Formula & Symmetry & Method & Change in DFT band gap on transformation to the ZrBeSi-type structure [eV] & Volume difference of the ZrBeSi-type polymorph relative to the original structure [%] \\
\hline
half-Heusler CoVSb & - & the relaxation of a second structure type (r2SCAN) & 0.00 & -9.5 \\
BiIrTh & F-43m & the relaxation of a second structure type (r2SCAN) & 0.00 & -6.3 \\
InAuZr & F-43m & the relaxation of a second structure type (r2SCAN) & -0.60 & -10.6 \\
PdMgTe & F-43m & the relaxation of a second structure type (r2SCAN) & 0.00 & -0.3 \\
RhYTe & F-43m & the relaxation of a second structure type (r2SCAN) & -0.61 & -2.9 \\
CeNiSb & F-43m & the relaxation of a second structure type (r2SCAN) & 0.00 & 0.0 \\
half-Heusler NiMnSb & - & the relaxation of a second structure type (r2SCAN) & 0.00 & -8.7 \\